MgZrRhIn (space group F-43m) | PBEsol | elastic constant C44: 85.39 GPa | Poisson's ratio (Hill average): 0.330 | longitudinal speed of sound in a polycrystal: 4.938 km/s | transverse speed of sound in a polycrystal: 2.485 km/s | elastic Debye temperature: 318.9 K
hexagonal HfTa2Nb3N6 (space group P-6m2) | HSEsol | density of states within about 0.4 eV of the Fermi level: 0.152 states/eV per atom
orthorhombic RhPt5 (100) surface (space group Cmmm), 7.8 Å film | HSE06 | calculated band gap: 0.00 eV
trigonal As (space group P-3m1), neutral monovacancy (V_As), 36-atom cell, from the pure elements | PET-OMat-S+D3(BJ) (machine-learned potential) (remark: doubtful: it relaxed to a cell whose proportions differ from the given one's by over 8%) | formation energy: 1.92 eV
trigonal Ga3BN2P2 (space group P3m1), neutral nitrogen vacancy (V_N) (next to 4 Ga), 32-atom cell | HSE12s | density of states within about 0.4 eV of the Fermi level: 0.083 states/eV per atom
trigonal VPt3S8 (space group P-3m1), substitutional bismuth on the platinum site (Bi_Pt) (site 1 of 2), 1 in 9 | rVV10 | density of states within about 0.4 eV of the Fermi level: 0.352 states/eV per atom | spin polarisation near the Fermi level: 58.65 % | largest spin moment on one atom: 1.268 μB
Ca2LuSbO6 (space group R-3), (11-20) surface, 11.4 Å film | r²SCAN+D4 | electron affinity: 2.97 eV
hexagonal SrTiSn3 (space group P6_3/mmc), substitutional niobium on the titanium site (Nb_Ti), 1 in 6 | MACE-MPA-0 (machine-learned potential) | substitution energy: 0.39 eV